crystal	space group	system	theory	remark	result
C	Fd-3m	substitutional Pd atom	HSE06	-	(2+/+) level relative to the valence band maximum 1.03 eV; (2+/+) level's depth below the conduction band minimum 4.27 eV; (+/0) level relative to the valence band maximum 2.30 eV; (+/0) level's depth below the conduction band minimum 3.01 eV; (0/-) level relative to the valence band maximum 3.68 eV; (0/-) level's depth below the conduction band minimum 1.63 eV
ZnSn2O5	Cmcm	Al on Zn's site	r2SCAN with HSE06 band edges	-	(+/0) level relative to the valence band maximum 2.72 eV; (+/0) level's depth below the conduction band minimum 0.02 eV
α-Al2O3	R-3c	Si replacing Al next to a missing Al atom	HSE06	Si_Al–v_Al can rearrange into a lower defect	(+/0) level relative to the valence band maximum 1.18 eV; (+/0) level's depth below the conduction band minimum 6.92 eV; (0/-) level relative to the valence band maximum 1.34 eV; (0/-) level's depth below the conduction band minimum 6.77 eV; (-/2-) level relative to the valence band maximum 1.65 eV; (-/2-) level's depth below the conduction band minimum 6.46 eV
Li5TaO5	C2/m	O self-interstitial	r2SCAN with HSE06 band edges	-	(2+/+) level relative to the valence band maximum 0.76 eV; (2+/+) level's depth below the conduction band minimum 4.61 eV; (+/0) level relative to the valence band maximum 1.14 eV; (+/0) level's depth below the conduction band minimum 4.23 eV; (0/-) level relative to the valence band maximum 1.38 eV; (0/-) level's depth below the conduction band minimum 3.98 eV
SrZnAsF	P4/nmm	Li on Sr's site	HSE06	-	(0/-) level relative to the valence band maximum 0.04 eV; (0/-) level's depth below the conduction band minimum 1.46 eV
InGa3N4	P3m1	Ni replacing Ga, 1b site (1/3, 2/3, 0.26)	r2SCAN with HSE06 band edges	further charges may be stable	(0/-) level relative to the valence band maximum 1.38 eV; (0/-) level's depth below the conduction band minimum 0.48 eV
Ca9CdO10	C2/m	Cd self-interstitial	HSE06	further charges may be stable	(2+/+) level relative to the valence band maximum 4.32 eV; (2+/+) level's depth below the conduction band minimum 0.77 eV; (+/0) level relative to the valence band maximum 4.38 eV; (+/0) level's depth below the conduction band minimum 0.71 eV
wurtzite-stannite Cu2HgGeS4	Pmn21	Al on Ge's site	r2SCAN with HSE06 band edges	-	(0/-) level relative to the valence band maximum 0.05 eV; (0/-) level's depth below the conduction band minimum 1.13 eV
Ca3Ga2P4	C2/c	O replacing P, 8f (0.15, 0.09, 0.94)	r2SCAN with HSE06 band edges	further charges may be stable	(+/-) level relative to the valence band maximum 0.92 eV; (+/-) level's depth below the conduction band minimum 0.77 eV
δ-GeS2	-	H interstitial defect	r2SCAN+rVV10 with HSE06 band edges	-	(+/-) level relative to the valence band maximum 2.28 eV; (+/-) level's depth below the conduction band minimum 1.08 eV
beta-TeO3	-	Sb replacing Te	HSE06	further charges may be stable	(0/-) level relative to the valence band maximum 0.83 eV; (0/-) level's depth below the conduction band minimum 2.10 eV
matlockite-type NdOCl	-	missing Nd atom	HSE06	further charges may be stable; 4f levels left out	(3+/+) level relative to the valence band maximum 0.78 eV; (3+/+) level's depth below the conduction band minimum 5.28 eV; (+/-) level relative to the valence band maximum 1.57 eV; (+/-) level's depth below the conduction band minimum 4.49 eV; (-/3-) level relative to the valence band maximum 2.00 eV; (-/3-) level's depth below the conduction band minimum 4.07 eV
half-Heusler ScPdSb	-	C replacing Sb	HSE06	-	(0/-) level relative to the valence band maximum 0.02 eV; (0/-) level's depth below the conduction band minimum 0.45 eV
LaAuO	P4/nmm	F on O's site	r2SCAN with HSE06 band edges	The perfect crystal gains by a distortion that a defect or a carrier set off in another calculation, so it is probably unstable at 0 K, and these numbers are for the undistorted form; Its formation energy is below zero at every Fermi level, so either the crystal takes up this defect in bulk, or a competing phase that would limit it isn't listed	(+/0) level relative to the valence band maximum 0.37 eV; (+/0) level's depth below the conduction band minimum 0.01 eV
Ru3Al2Si3	P-1	missing Al atom, on the 2i (0.42, 0.67, 0.06) site	r2SCAN with HSE06 band edges	-	(0/-) level relative to the valence band maximum 0.00 eV; (0/-) level's depth below the conduction band minimum 0.60 eV; (-/2-) level relative to the valence band maximum 0.01 eV; (-/2-) level's depth below the conduction band minimum 0.59 eV; (2-/3-) level relative to the valence band maximum 0.02 eV; (2-/3-) level's depth below the conduction band minimum 0.58 eV
Y3CuGeS7	P6_3	Sb replacing Ge	HSE06	-	(+/0) level relative to the valence band maximum 1.67 eV; (+/0) level's depth below the conduction band minimum 1.19 eV; (0/-) level relative to the valence band maximum 1.73 eV; (0/-) level's depth below the conduction band minimum 1.13 eV